Calculated properties

β-Si3N4(10-10) with 4.5 NH2 and 4.5 NH per nm², recoil ejection of H from the surface, kick along the outward normal to the H atom, which has 1 H-N bond to the surface and is outermost, 1.32 nm² cell at 0 K
functional: r²SCAN molecular dynamics
remark: not checked against measurements
outward kinetic energy left to the H once it has escaped (estimated after a recoil of 5.526 eV): 0.23 eV
outward kinetic energy left to the H once it has escaped (estimated after a recoil of 7.019 eV): 1.85 eV

Si(100)-(2×1), with one OH and one H on each dimer, and every OH on the same side of the row, recoil ejection of H from the surface, outermost H atom with 1 H-O bond to the surface, recoil along the outward surface normal, 1.18 nm² cell, 0 K
functional: r²SCAN molecular dynamics
remark: not checked against measurements
outward kinetic energy left to the H once it has escaped (estimated after a recoil of 5.482 eV): 0.15 eV
outward kinetic energy left to the H once it has escaped (estimated after a recoil of 6.719 eV): 1.62 eV

initially bare Ru(0001), then modified (added H: 1.3 per nm²), recoil ejection of H from the surface, kick along the outward normal to the H atom, which has 3 H-Ru bonds to the surface and is outermost, 0.76 nm² cell at 0 K
functional: r²SCAN molecular dynamics
remark: not checked against measurements
outward kinetic energy left to the H once it has escaped (estimated after a recoil of 3.067 eV): 0.07 eV
outward kinetic energy left to the H once it has escaped (estimated after a recoil of 4.483 eV): 1.49 eV